BO$_{3}$SbSr$_{3}$ (space group P6$_{3}$/mmc), V$_{\mathrm{Sr}}$, Wyckoff position 2b at (0, 0, 0.25)
functional: r2SCAN with HSE06 band edges
remark: further charges may be stable
(-1/-2) defect level above the top of the valence band: 0.82 eV
(-1/-2) defect level below the bottom of the conduction band: 2.11 eV

β-silicon nitride, nearest-neighbor Hf$_{\mathrm{Si}}$–O$_{\mathrm{N}}$ pair
functional: PBE0
complex binding energy (isolated defects minus complex) for Hf$_{\mathrm{Si}}^{0}$ + O$_{\mathrm{N}}^{+1}$ -> (Hf$_{\mathrm{Si}}$–O$_{\mathrm{N}}$)$^{+1}$: 0.71 eV